Computed values

Formula, Symmetry, Theory, ρ_calc [g/cm^3], Decomposition energy ΔE_d (compound minus competing phases) [meV per atom], Cohesive energy [eV per atom]
CaVSi2O6, C2/c, DFT (r2SCAN), 3.59, 9, 6.32